Formula; System; Method; Result
gaseous PO; name: phosphorus monoxide; ωB97M-V//ωB97X-D3(BJ); "P 3p share of the orbital emptied by vertical ionization 74 %; O 2p share of the orbital emptied by vertical ionization 23 %; root-mean-square radius of the orbital emptied by vertical ionization 1.5 Å"
gaseous PH2(NH2); name: aminophosphine; ωB97M-V//ωB97X-D3(BJ); "P 3p share of the orbital emptied by vertical ionization 68 %; P 3s share of the orbital emptied by vertical ionization 15 %; H 1s share of the orbital emptied by vertical ionization 11 %; N 2p share of the orbital emptied by vertical ionization 4 %; root-mean-square radius of the orbital emptied by vertical ionization 1.4 Å"